Calculations on BF₇S (space group I4̄2m, #121) with r2SCANh yield a calculated energy band gap of 7.52 eV.